First-principles data

Tl2HgSiSe4 (I-42m) by the study of doping limits (r2SCAN+rVV10, against HSE06's band edges) -> n-type doping limit below the conduction band minimum 0.34 eV
Mg2ZnS3 (Cc) by the study of doping limits (r2SCAN, against HSE06's band edges) -> n-type doping limit below the conduction band minimum 0.114 eV, p-type Fermi-level pinning energy above the valence-band maximum 0.29 eV
ZnHfN2 (P3m1) by the study of doping limits (r2SCAN, against HSE06's band edges) -> n-type doping limit below the conduction band minimum 1.10 eV, p-type Fermi-level pinning energy above the valence-band maximum 1.19 eV, higher of the two doping limits, each measured into the gap from its band edge 1.19 eV
CdGeP2 chalcopyrite by the study of doping limits (r2SCAN, against HSE06's band edges) -> n-type doping limit below the conduction band minimum 0.01 eV, p-type Fermi-level pinning energy above the valence-band maximum -0.07 eV, lower of the n-type and p-type doping limits -0.07 eV
orthorhombic Sr2Ge (Pnma) by the study of doping limits (r2SCAN, against HSE06's band edges) -> n-type doping limit below the conduction band minimum -0.603 eV, p-type Fermi-level pinning energy above the valence-band maximum -0.30 eV
RbYTe2 (P63/mmc) by the study of doping limits (r2SCAN+rVV10, against HSE06's band edges) -> n-type doping limit below the conduction band minimum -0.99 eV, p-type Fermi-level pinning energy above the valence-band maximum -0.59 eV, lower of the n-type and p-type doping limits -0.99 eV
Tm2OS2 (P21/c) by the study of doping limits (r2SCAN, against HSE06's band edges) -> n-type doping limit below the conduction band minimum 0.01 eV, p-type Fermi-level pinning energy above the valence-band maximum 0.11 eV
IrPSe (P213) by the study of doping limits (r2SCAN, against HSE06's band edges) -> n-type doping limit below the conduction band minimum 0.14 eV, p-type Fermi-level pinning energy above the valence-band maximum 0.31 eV, lower of the n-type and p-type doping limits 0.14 eV
ZnP2 (C2/c) by the study of doping limits (r2SCAN+rVV10, against HSE06's band edges) -> n-type doping limit below the conduction band minimum -0.35 eV, p-type Fermi-level pinning energy above the valence-band maximum -1.10 eV
chalcopyrite BeSnP2 by the study of doping limits (r2SCAN+rVV10, against HSE06's band edges) -> n-type doping limit below the conduction band minimum -0.01 eV, p-type Fermi-level pinning energy above the valence-band maximum -0.10 eV, lower of the n-type and p-type doping limits -0.10 eV
NaCuZrSe3 (Pnma) by the study of doping limits (r2SCAN, against HSE06's band edges) -> n-type doping limit below the conduction band minimum 0.06 eV, p-type Fermi-level pinning energy above the valence-band maximum -0.44 eV
Ti9SnO20 (C2/m) by the study of doping limits (r2SCAN, against HSE06's band edges) -> n-type doping limit below the conduction band minimum 0.20 eV, p-type Fermi-level pinning energy above the valence-band maximum 1.43 eV